We ran rev-vdW-DF2 on Hf in place of one Si atom in the top plane of the Si-terminated C54-TiSi2(111) surface (axes a < b < c, Hf relaxes off the site) (remark: this method missed its lab check on pure metals; the clean surface is partly reconstructed) and found that its substitution energy (Hf taken from solid Hf, Si returned to solid Si) is 1.12 eV and its segregation energy (from the like site 4.4 Å deep, negative if this site is favored) is -0.07 eV. We ran LAK ΔSCF on r2SCAN geometries on a Mo atom (bonded to 14 Mo at 2.68 to 3.24 Å; 4.4 Å into the electrode from the electrode's outer plane) in a stack of amorphous Al2O3 between Mo(110) electrodes with 6.2 more O per nm² (remark: atoms' shifts narrowly missed their lab check; one small model of the interface; the stack has a lower, rebuilt form) and found that its core-level Mo 3d5/2 binding energy (from the Fermi level, calibrated to one measured line) is 228.12 eV and its core-level Mo 3d binding-energy shift (relative to the mean line inside the electrode) is 0.00 eV. When a C atom (in C2H2; bonded to H and C, and to O of the surface) of reacted C2H2 (turned into C2H3O (with OH from the slab, on Si)) on (101) surface of α-cristobalite SiO₂ with a single-silanol density of 4.9 nm⁻² (coverage 0.61 per nm²) is calculated with PBEsol ΔSCF on r2SCAN+rVV10 geometries (remark: not checked against measurements; other products may be lower), the core-level C 1s binding-energy shift (relative to C bonded to H and C in gaseous C2H2) is 0.65 eV. We ran PBEsol on r2SCAN geometries on Zr migration by the vacancy mechanism in CuAl2 [I4/mcm] (on Al's site, paired with a vacancy of Al) (remark: not checked against measurements; an upper bound; activation energies built on it missed their lab check) and found that its migration barrier (within the (110) plane) is 1.94 eV, its upper bound on the migration barrier (in all three dimensions) is 3.00 eV and its top of the highest hop in which the guest moves (above the lowest guest-vacancy pair) is 1.76 eV. When the decomposition of adsorbed Ti(cyclo[CCHCHCHCH])Cl₃ to adsorbed TiCl₃ and adsorbed cyclo[CCHCHCHCH] on the aluminum-terminated (110) surface of Al₃Ti is calculated with optB88-vdW//rev-vdW-DF2 (remark: the same calculation in rev-vdW-DF2 missed its lab check), the activation barrier from the adsorbed reactant is 0.66 eV. We ran rev-vdW-DF2 on an ordered monolayer of the phosphonic acid C11H25O3P (R-PO(OH)2 → RPO3H* + H*, R = undecyl, H* on a surface anion) on bare (101) surface of anatase TiO₂ (remark: this kind of calculation missed its lab check; at one density or more, protons moved, so the layer isn't quite the equation's product) and found that its packing density with the lowest energy per molecule (out of 2.58, 3.45 and 5.17) is 2.58 molecules/nm². When the V_N–H complex in trigonal NV₂ [P3̄1m, trigonal] (the lowest of the inequivalent N sites, H next to 6 V) is calculated with r²SCAN, the vibrational energy ħω of H in the fixed host (lowest of three modes) is 117 meV, the vibrational energy ħω of H in the fixed host (middle of three modes) is 124 meV and the vibrational energy ħω of H in the fixed host (highest of three modes) is 124 meV. When cyclo[CH(CH₃)CH₂CH₂CH₂CH₂CH₂]* → cyclo[C(CH₃)CH₂CH₂CH₂CH₂CH₂]* + H* on Mo(110) is calculated with r2SCAN+rVV10//rev-vdW-DF2 (remark: the same calculation in rev-vdW-DF2 missed its lab check), the activation barrier from the adsorbed reactant is 0.94 eV and the energy of the transition state relative to the gas-phase reactant is 0.06 eV. We ran LAK on r2SCAN geometries on an In atom (neighbours O at 2.14, 2.17, 2.18, 2.19, 2.24 and 2.32 Å; nearest metal Ga at 3.10 Å; 4.77 Å from the defect) at an O vacancy holding one H (charge 0; as H on metal; the missing O was bonded to 2 In and 1 Ga; nearest metals Ga at 1.6 Å, In at 2.2 Å, In at 2.7 Å, Ga at 3.1 Å and Ga at 3.4 Å) in amorphous InGaO_x (In/Ga = 1/2) (remark: not checked against measurements; a learned potential made the glass; the isotropic part lacks core polarization; this form is never the stable one in HSE06) and found that its isotropic ¹¹⁵In hyperfine coupling is 91.0 MHz, its principal ¹¹⁵In hyperfine value (smallest in size) is 88.0 MHz, its principal ¹¹⁵In hyperfine value (middle in size) is 88.0 MHz and its principal ¹¹⁵In hyperfine value (largest in size) is 97.0 MHz. When Zr(NEtMe)4 adsorbed on bare Ir(111) (coverage 0.63 per nm², intact) is calculated with rev-vdW-DF2, the shortest bond from adsorbate Zr to surface Ir is 2.88 Å. We ran transition-state theory on ωB97M-V//r2SCAN+rVV10 on the reaction C5H9O2* + H2 → tBuCOOH + H* at a full inhibitor layer of pivalic acid (bound by tBuCOOH + OH* → C5H9O2* + H2O; 3.6 per nm²) on amorphous Al2O3 with 7.2 OH per nm² (1.11 nm² cell, gas at 10 Pa) (remark: r2SCAN+rVV10 missed its lab check on layers' densities and losses; one patch of a glass that a learned potential made; the slab has a lower form) and found that its Arrhenius activation energy of desorption of the gaseous product (250 °C) is 1.36 eV and its log10 of the rate constant of desorption of the gaseous product in s⁻¹ (250 °C) is 6.2. We ran r²SCAN on an O atom (bonded to 1 Ga and 3 Zn at 1.85 to 2.09 Å) in amorphous InGaZnO4 (cooled at 3 K/ps) (defect-free, quenched sample 4) (remark: such values missed their lab check; a learned potential made the glass) and found that its quadrupole coupling C_Q of ¹⁷O is -3.12 MHz and its field-gradient asymmetry η is 0.45. We ran CCSD(T)//ωB97X-D3(BJ) on the splitting of a free Ir(O)H₂ molecule into neutral Ir(O)H and H fragments (remark: not checked against measurements; some of this molecule's thresholds have a large triples correction) and found that its bond dissociation energy at 0 K is 2.91 eV. We ran HSE06 ΔSCF on an Al atom (bonded to 5 O at 1.70 to 2.14 Å; 0.1 Å into the amorphous Al2O3 from the interface) in a stack of a-Al₂O₃/a-SiO₂ stack (remark: atoms' shifts narrowly missed their lab check; one small model of the interface; the frozen core made Al's shifts 12% off in test molecules) and found that its core-level Al 2p binding-energy shift (relative to the mean line inside the amorphous Al2O3) is 0.36 eV. We ran transition-state theory on optB88-vdW//r2SCAN+rVV10 (no better than guessing on published processes) on the initial uptake of HfI4 with no inhibitor on bare copper(111) versus amorphous SiO₂, OH coverage 4.1 nm⁻² (precursor at 10 Pa) (remark: r2SCAN+rVV10 missed its lab check on sticking probabilities; first steps on ideal surfaces, not a film's selectivity; one patch of a glass that a learned potential made; the reference surface relaxed to a lower form; the slab has a lower form; this approach missed its lab check on selectivity; uptake on Cu(111) may be too high) and found that its log10 of the uptake rate on Cu(111) over that on SiO2 (150 °C) is 0.0, its log10 of the uptake rate on Cu(111) over that on SiO2 (250 °C) is 0.0 and its log10 of the uptake rate on Cu(111) over that on SiO2 (350 °C) is -0.8. We ran ωB97X-D3(BJ) on gaseous HiPr-fmd (name: N,N'-diisopropylformamidine) and found that its shortest C-H bond length is 1.101 Å, its longest C-H bond length is 1.112 Å, its C-C bond length is 1.529 Å, its shortest C-N bond length is 1.269 Å, its longest C-N bond length is 1.460 Å and its N-H bond length is 1.006 Å.